Calculations on SrAuO2 in C2/m (-1% uniaxial strain along [010]) with r²SCAN yield an electron effective mass m* of 0.54 m_0.
With rVV10, we obtain for ScOBr in Pmmn (remark: doubtful) an electron effective mass m* of 1.65 m_0.
With PBEsol, we obtain for Sr2YBiO2Te3 in Cm (-1.2% biaxial strain in the (001) plane) an electron effective mass m* of 0.56 m_0.
With TASK, we obtain for SnHgZn2S4 in I-42m (remark: doubtful) an electron effective mass m* of 0.72 m_0.
With LDA (VWN), we obtain for YSeCl in Pmmn (remark: doubtful) an electron effective mass m* of 0.64 m_0.
With LMBJ, we obtain for SrTaSbO6 in P312 an electron effective mass m* of 0.91 m_0.
With SOGGA, we obtain for HgPbZn8Se6Te4 in C2 an electron effective mass m* of 0.16 m_0.
With PBEsol, we obtain for cubic CaSiO3 perovskite (-2.25% (001) biaxial strain) an electron effective mass m* of 0.41 m_0.
With PBEsol, we obtain for WO3 in Pbcn an electron effective mass m* of 0.36 m_0. As measured, WO3 (P21/c) has an electron mass of 0.9 m_e (298 K, approximate value).
Calculations on CrTeBr in C2/m with HSE06 yield an electron effective mass m* of 0.53 m_0.
With LDA, we obtain for CH3GeNO in Pnma (under 4 GPa pressure) an electron effective mass m* of 1.23 m_0.
With HSE06+D3, we obtain for GeBr3 in R-3 (lattice parameters set to GeI3 values) an electron effective mass m* of 1.47 m_0.
Calculations on Pb3CdS2Se2 in R3m (-2.25% (11-20) biaxial strain, out-of-plane dimension fixed) with r²SCAN (remark: doubtful) yield an electron effective mass m* of 0.25 m_0.
Calculations on cubic Hf3N4 in I-43d with r²SCAN yield an electron effective mass m* of 0.39 m_0.
Calculations on Tl2NbO3F in I4mm with BLYP (remark: doubtful) yield an electron effective mass m* of 0.46 m_0.
With r²SCAN, we obtain for NbReSe4 in Pm an electron effective mass m* of 0.70 m_0.
With r²SCAN, we obtain for α-BeCl2 an electron effective mass m* of 0.62 m_0.
Calculations on CaCu2Se2 in P-3m1 with LDA+U yield an electron effective mass m* of 0.11 m_0.
Calculations on YCl3 in Pmmn with r²SCAN yield an electron effective mass m* of 0.99 m_0.
With mBJ, we obtain for RbCrS2O8 in P-3 (remark: doubtful) an electron effective mass m* of 4.86 m_0.
With r2SCAN+D3(BJ), we obtain for SbGaS3 in R3m an electron effective mass m* of 0.39 m_0.
Calculations on Rb2AuBr7 in I4/mmm with vdW-DF-C09 yield an electron effective mass m* of 0.37 m_0.
With rVV10, we obtain for C3H3N7S3 in P-1 (remark: doubtful) an electron effective mass m* of 1.27 m_0.
Calculations on Cs2NaCoC6N6 in Fm-3m with PBEsol (remark: doubtful: two programs disagree under PBEsol) yield an electron effective mass m* of 6.16 m_0.
Calculations on ZnIn4P4Se in R3m (+2.4% (0001) biaxial strain, out-of-plane dimension fixed) with PBEsol yield an electron effective mass m* of 0.03 m_0.
Calculations on CCl2F2 in Fdd2 (at 4 GPa) with HSE06+D3 (remark: doubtful) yield an electron effective mass m* of 2.17 m_0.
Calculations on C3H6N8 in P-1 (-1% (001) biaxial strain) with HSE06+D3(BJ) yield an electron effective mass m* of 3.73 m_0.
Calculations on Sc2AlGaN4 in Pm with r²SCAN yield an electron effective mass m* of 0.34 m_0.
With r²SCAN, we obtain for ScSiGeTaO8 in I-4m2 (+2.4% (001) biaxial strain) (remark: doubtful) an electron effective mass m* of 2.44 m_0.
Calculations on Cs3RhF6 in C2/m (-1% [010] uniaxial strain) with PBEsol (remark: doubtful) yield an electron effective mass m* of 2.13 m_0.
With PBEsol, we obtain for CaPb3Ge2O8 in C2 (-1% [010] uniaxial strain) an electron effective mass m* of 1.27 m_0.
Calculations on β-cristobalite SiO2 in I-42d (applied [100]–[001] shear of +4.5%) with LDA yield an electron effective mass m* of 1.01 m_0. Measurements on SiO2 (amorphous) find an electron mass of 0.5 m_e (film, tunnelling effective mass, thermally grown thin oxide, Fowler-Nordheim tunnelling).